Computed values

crystal, system, theory, remark, result
"(0001) surface of hexagonal La2O3, initially bare, after adsorbing 5.8 HCl per square nanometre", simulation cell with a 1.20 nm² cross-section parallel to the surface, r2SCAN+rVV10, "a rebuilt layer, which a real surface needn't reach", E_VBM − E_vac for the upper half of the slab -6.86 eV; vacuum-referenced CBM projected on the upper half of the slab -2.79 eV
"AlN(0001), with three F for every four top Al atoms, after replacing 4.0 N per nm² by 3 F each", simulation cell with a 1.00 nm² cross-section parallel to the surface, HSE06//r2SCAN+rVV10, "a rebuilt layer, which a real surface needn't reach; the polar slab has an unscreened field", E_VBM − E_vac for the upper half of the slab -9.10 eV